Computed values

Calculations on Co3Ni2AgIn2 (R3m) with r2SCAN+rVV10 (remark: doubtful: it includes the strain energy of another functional's geometry) yield an E_form of 0.2 eV atom⁻¹.
Calculations on PbSe3SnZn (I4mm) with GGA-PBEsol yield an E_form of -0.4 eV atom⁻¹.